First-principles data

La2Rh4Ge3P (P-4m2, No. 115) | r²SCAN | hyperbolic spectral bandwidth Δ(ħω) 0.00 eV | mean imaginary dielectric constant ε₂ due to interband transitions at wavelengths of 800 to 2500 nm 34
ZnCrSF5 (P1) | r2SCAN+U shifted to the HSE06 gap | n(0) 1.65 | ion-clamped dielectric constant 2.71 | optical constant n at 589 nm 1.69 | birefringence Δn at long wavelengths 0.188 | birefringence Δn at 589 nm 0.232 | lowest photon energy with direct absorption coefficient α_dir ≥ 1 μm⁻¹ 2.72 eV
Ta2V3Rh (P6_3/mmc, No. 194) | r²SCAN | bulk modulus 231 GPa
CsCOF3 (P21/c) | r2SCAN + SOC | VB spin splitting 0.00 meV | linear-in-k valence-band spin-splitting parameter 0.00 eV Å | conduction band spin-splitting energy 0.00 meV | k-linear conduction-band spin-splitting coefficient 0.00 eV Å
NiPd (Cmcm) | r²SCAN | C_abs/V of a small sphere in water (400–700 nm) 14 μm²/μm³ | C_abs/V of a small sphere in water (700–1350 nm) 3.4 μm²/μm³
CsRb2YCl6 (P2_1/c, No. 14) | r2SCAN+rVV10 | nearest-neighbour Y–Cl distance 2.63 Å | nearest-neighbour Rb–Cl distance 3.21 Å | nearest-neighbour Cs–Cl distance 3.32 Å
WFeP8 (P-31c, No. 163) | r²SCAN | reflection dip wavelength λ_dip 520 nm | reflectivity at the dip wavelength 45 %
Pd2Zn3 (R-3m) | r²SCAN | CIE 1976 lightness 85 | CIELAB a* -2 | colour coordinate b* 14 | CIELAB chroma C* 14